First-principles data

## Hf$_{6}$In$_{2}$N (hafnium indium nitride) in Fm-3m, No. 225
DFT-r2SCAN results
bulk elastic modulus: 135 GPa

## Rh$_{3}$Cd$_{2}$Sn intermetallic in Cmmm, No. 65
DFT-r2SCAN results
bulk elastic modulus: 161 GPa

## La3Nb2N6 in I4/mmm
DFT-r2SCAN results
bulk elastic modulus: 165 GPa

## MgNiGe2O6 in C2/c
r²SCAN+U results
bulk elastic modulus: 139 GPa

## Sc$_{2}$Se$_{5}$O$_{13}$ in P-1, No. 2
DFT-r2SCAN results
bulk elastic modulus: 29 GPa

## Y$_{16}$SnRu$_{15}$O$_{48}$ (yttrium tin ruthenium oxide) in P-1, No. 2
DFT-r2SCAN results
bulk elastic modulus: 201 GPa

## Cd$_{5}$OS$_{4}$ in I-4m2, No. 119
r²SCAN+D4 results
bulk elastic modulus: 69 GPa

## La$_{2}$CoSn$_{4}$ intermetallic in Amm2, No. 38
DFT-r2SCAN results
bulk elastic modulus: 59 GPa

## Hf$_{5}$BSb$_{3}$ in P6$_{3}$/mcm, No. 193
DFT-r2SCAN results
bulk elastic modulus: 132 GPa

## CsCl-type VMn
DFT-r2SCAN results
bulk elastic modulus: 89 GPa

## Cu$_{2}$CdSiTe$_{2}$Se$_{2}$ in C2, No. 5
r²SCAN+rVV10 results
bulk elastic modulus: 63 GPa

## Mn$_{3}$Os$_{13}$ intermetallic in Amm2, No. 38
DFT-r2SCAN results
bulk elastic modulus: 325 GPa

## Rb$_{2}$Sn$_{3}$O$_{7}$ (rubidium tin oxide) in Pnma, No. 62
DFT-r2SCAN results
bulk elastic modulus: 94 GPa

## Gd3AlC in Pm-3m
DFT-r2SCAN results
bulk elastic modulus: 75 GPa

## Ta$_{2}$NbPt$_{3}$ intermetallic in Pmma, No. 51
DFT-r2SCAN results
bulk elastic modulus: 260 GPa

## Rb$_{10}$O$_{3}$Br$_{4}$ in I4/mmm, No. 139
r²SCAN+rVV10 results
bulk elastic modulus: 19 GPa

## ZrAgCd in P63/mmc
DFT-r2SCAN results
bulk elastic modulus: 107 GPa

## MnFe$_{5}$Ge$_{3}$ (manganese iron germanide) in P-31m, No. 162
DFT-r2SCAN results
bulk elastic modulus: 122 GPa

## Li$_{2}$TeCl$_{6}$ in P-31m, No. 162
r²SCAN+D4 results
bulk elastic modulus: 15 GPa

## TiWCu intermetallic in P4/nmm, No. 129
DFT-r2SCAN results
bulk elastic modulus: 194 GPa

## Ca3Ni4Ga4 in I-43m
DFT-r2SCAN results
bulk elastic modulus: 87 GPa

## LiBaLuS3 in C2/m
DFT-r2SCAN results
bulk elastic modulus: 57 GPa

## Ga$_{4}$GeSb$_{2}$Se in I-42m, No. 121
r²SCAN+rVV10 results
bulk elastic modulus: 58 GPa

## Sc$_{3}$Ni$_{2}$Al$_{4}$ intermetallic in Cmcm, No. 63
DFT-r2SCAN results
bulk elastic modulus: 114 GPa

## Hf5Te4 in I4/m
DFT-r2SCAN results
bulk elastic modulus: 83 GPa

## Rb$_{2}$Pb$_{2}$Se$_{3}$ (rubidium lead selenide) in P2$_{1}$/c, No. 14
r²SCAN+rVV10 results
bulk elastic modulus: 20 GPa

## Ni2Ir in Cmcm
DFT-PBEsol results
bulk elastic modulus: 284 GPa

## RbYSe2 in R-3m
r²SCAN+rVV10 results
bulk elastic modulus: 41 GPa

## LuScIr$_{2}$ intermetallic in P4/mmm, No. 123
DFT-r2SCAN results
bulk elastic modulus: 170 GPa

## Bi$_{5}$Fe$_{2}$O$_{12}$ (bismuth iron oxide) in C2/m, No. 12
r²SCAN+U results
bulk elastic modulus: 132 GPa

## YVB$_{4}$ (yttrium vanadium boride) in Pbam, No. 55
r²SCAN+rVV10 results
bulk elastic modulus: 217 GPa

## Cu$_{2}$Ge$_{3}$O$_{8}$ in C2/m, No. 12
r²SCAN+U results
bulk elastic modulus: 166 GPa